Simulation summary

Compound	Symmetry	System	Method	Remark	Result
ScPdAs	F-43m	-	v2-sregTM	-	harmonic mean of the directional hole effective masses 0.207 mₑ
monoclinic Ag₂CO₃	-	+1.5% shear, axes [001] and [010]	PET-OMat-S+D3(BJ) (machine-learned potential)	without LO-TO splitting	top zone-centre optical mode 1482 cm^-1
Mg₂SSe	I-42d	-	GGA-PBEsol	-	atomic volume 24 Å3/atom
WVN	C2/m	-	r²SCAN	-	atomic volume 11 Å3/atom
Pb₃SiGe₄	Pmm2	-	GGA-PBEsol	-	bulk modulus B0 48 GPa
ZrTi₂SnS₈	P2/m	-	HSE06+D3(BJ)	-	computed minimum vertical band gap 1.243 eV
Sn₂Ge₂S₂TeSe	Pm	-	DD-RSH-CAM+SOC	-	computed energy band gap 1.1 eV
NbIrSi	F-43m	-	HSE	doubtful	harmonic mean of the directional hole effective masses 0.630 mₑ